rhombohedral V3C2 (space group R-3c) was studied in PBEsol, where its elastic stiffness c33 equals 458.9 GPa, its elastic stiffness c44 equals 165.0 GPa, its Poisson's ratio νH in the Hill approximation equals 0.287, its speed of sound (longitudinal, polycrystalline) equals 8.858 km/s, its polycrystalline transverse sound velocity equals 4.840 km/s and its Debye temperature from elastic constants equals 746.3 K.
Within r2SCAN, a (010) slab of orthorhombic PtAu5 (space group Cmmm) (slab thickness = 11.9 Å) is found to have a theoretical bandgap energy of 0.00 eV.
Within PBEsol, the point defect P_{Mg} (site 1 of 2) in beta-MgMoO4 (12.5% P doping) is found to have a total spin magnetic moment of the cell of 1 μB.
Within PBEsol, a (11-20) slab of rhombohedral SnC (space group R-3m) (slab thickness = 5.3 Å) is found to have an average DOS within approximately ±0.2 eV of the Fermi level of 0.399 states/eV per atom.
LiVF6 (space group C2/m) was studied in CHGNet 0.3.0+D3(BJ) (machine-learned potential), where its V/N equals 12.8 Å^3/atom.
Within rMS-RPBEl, a (100) slab of tetragonal LaCu2GaSn (space group P4/nmm) (slab thickness = 10.9 Å) (remark: doubtful: it includes the strain energy of another functional's geometry) is found to have a surface formation energy of 1.17 J/m^2.
Within HISS+SOC, a (100) slab of tetragonal HfPd2Cu (space group I4/mmm) (slab thickness = 9.8 Å) is found to have an average DOS within approximately ±0.2 eV of the Fermi level of 0.505 states/eV per atom.
The (110) surface of Ta2WMo3N4 (space group P4mm) (6.4 Å film) was studied in PBEsol, where its surface formation energy equals 2.38 J/m^2.
The point defect Te_{Cl} (next to 1 Mn) in tetragonal Fr2MnCl4 (space group I4/mmm) (sublattice concentration 1/16) was studied in r2SCAN+rVV10 (remark: doubtful: the result may owe much to the strain of another method's geometry), where its theoretical maximum gap around the Fermi energy equals 2.630 eV and its theoretical HOMO-LUMO gap equals 0.376 eV.
Within HSE12s, cubic Ti3ZrO (space group Pm-3m) is found to have a theoretical bandgap energy of 0.00 eV.
Within LDA, a (110) slab of tetragonal FePt4Pd4 (space group I4/mmm) (slab thickness = 11.6 Å) is found to have a work function φ of 5.54 eV.
A (10-10) slab of trigonal Pb5SnS4Se2 (space group P-3m1) (slab thickness = 7.3 Å) was studied in SOGGA (remark: doubtful: it includes the strain energy of another functional's geometry), where its surface formation energy equals 0.41 J/m^2.
tetragonal Ba2SrCa (space group P4mm) was studied in r2SCAN, where its average DOS within approximately ±0.4 eV of the Fermi level equals 1.319 states/eV per atom.
The neutral point defect Na_{Ga} in monoclinic NaIn2GaI4 (space group P2/m) (cell size N_atoms = 32) was studied in HSE06, where its theoretical maximum gap around the Fermi energy equals 2.158 eV and its theoretical HOMO-LUMO gap equals 2.158 eV.
Within PBEsol, a (0001) slab of hexagonal Rh3Pt (space group P6_3/mmc) (slab thickness = 4.4 Å) (remark: doubtful) is found to have an average DOS within approximately ±0.2 eV of the Fermi level of 1.679 states/eV per atom.
Within SevenNet-0 (machine-learned potential), the neutral point defect In_{Mg} in hexagonal Mg3In (space group P6_3/mmc) (24-atom cell, In-rich growth conditions) is found to have a formation energy of -0.07 eV.
Within mBEEF, the neutral point defect H_{i} in orthorhombic Ag3GaAl2 (space group Pmmn) (cell size N_atoms = 24) is found to have an average DOS within approximately ±0.4 eV of the Fermi level of 0.219 states/eV per atom.
Within r2SCAN+SOC, HfNb2WC4 (space group Cm) (remark: doubtful: it includes the strain energy of another functional's geometry) is found to have an enthalpy of formation of -0.61 eV/atom.
Within r2SCAN, tetragonal YScCu2O2Te2 (space group P4mm) is found to have a hole effective mass mh* harmonically averaged over directions of 0.468 mₑ.
Within r2SCAN+D3(BJ), AsP2S6 (space group P-31m) is found to have a mass density of 3.226 g cm⁻³, a ⟨dNN⟩ of 2.322 Å, a lattice parameter a of 5.766 Å, a unit-cell edge length c of 5.885 Å, an average distance from As to its 6 nearest neighbors of 2.498 Å and an average distance from P to its 6 nearest neighbors of 2.300 Å.
Within r2SCAN, a (100) slab of tetragonal HfTi2Ge2 (space group P4/mbm) (slab thickness = 10.4 Å) is found to have a ⟨dNN⟩ of 2.630 Å, a slab thickness between the outermost nuclei of 8.982 Å and a shortest interatomic distance of 2.564 Å.
Within vdW-DF-cx, a neutral Se vacancy (site 1 of 2) in a sheet of NbSe2I2 (30-atom cell) (remark: doubtful) is found to have a conduction band minimum below the vacuum level of 3.93 eV.
Within r2SCAN, the point defect Sb_{Sn} in orthorhombic Al2SnO5 (space group Cmcm) (sublattice concentration 1/6) is found to have a total spin magnetic moment of the cell of 1 μB and a maximum atom-resolved spin moment of 0.181 μB.
Within SG4, the (10-10) surface of Zr2V3Ru (space group P63/mmc) (9.0 Å film) is found to have an average DOS within approximately ±0.2 eV of the Fermi level of 1.329 states/eV per atom.
Within rVV10, a substitutional vanadium impurity at the Ta site (site 1 of 2) in trigonal Ta2WMoS8 (space group P3m1) (sublattice concentration 1/6) is found to have a maximum atom-resolved spin moment of 1.100 μB.
The (110) surface of WRh4Pt4 (space group I4/mmm) (11.5 Å film) was studied in PBEsol, where its average DOS within approximately ±0.2 eV of the Fermi level equals 1.024 states/eV per atom.
The point defect Au_{Cd} in wurtzite-stannite Cu2CdGeS4 (space group Pmn2_1) (sublattice concentration 1/4) was studied in r2SCAN, where its substitution energy E_sub equals 1.86 eV.
A (11-20)-cut slab of SrCaRhGa (thickness: approx. 11 Å, indexing: ordered cell, substitution: Sn for outermost Ga) was studied in HSE06, where its theoretical bandgap energy equals 0.00 eV.
Within r2SCAN, the point defect Si_{N} in cubic Sr3NBi (space group Pm-3m) (sublattice concentration 1/7) (remark: doubtful) is found to have a total spin magnetic moment of the cell of 0.185 μB and a maximum atom-resolved spin moment of 0.069 μB.
SrMgAgZn (space group R3m) was studied in PET-MAD-S 1.6 (machine-learned potential) (remark: without LO-TO splitting), where its highest optical phonon frequency at Γ equals 260 cm-1.
Within HSE06, trigonal FeCo11Ni3Cu3 (space group P3) (widely separated impurity pair) (remark: doubtful: the run may have ended in a false, metastable or unconverged electronic or spin state) is found to have an average DOS within approximately ±0.4 eV of the Fermi level of 0.352 states/eV per atom, a spin polarization P close to the Fermi level of -39.40 %, a total spin magnetic moment of the cell of 52.27 μB and a maximum atom-resolved spin moment of 3.284 μB.
triclinic Co4Sb4TeS3 (space group P1) was studied in HSE06 (remark: doubtful), where its theoretical bandgap energy equals 0.35 eV.